crystal & case & method & remark & decadic logarithm of the kinetic constant for passing over the barrier, k in s⁻¹, at 100 °C & decadic logarithm of the kinetic constant for passing over the barrier, k in s⁻¹, at 200 °C & decadic logarithm of the kinetic constant for passing over the barrier, k in s⁻¹, at 300 °C & decadic logarithm of the kinetic constant for passing over the barrier, k in s⁻¹, at 400 °C \\
\hline
unpassivated Rh(111) surface & reaction MoCl4* → MoCl3* + Cl* (further dissociation; following MoCl5 → MoCl4* + Cl*; the grafted Mo is bonded to three Rh of the surface), 0.99 nm² cell & transition-state theory on r2SCAN+rVV10 & not checked against measurements; r2SCAN+rVV10's magnetism here may be an artefact & 8.8 & 9.7 & 10.2 & 10.6 \\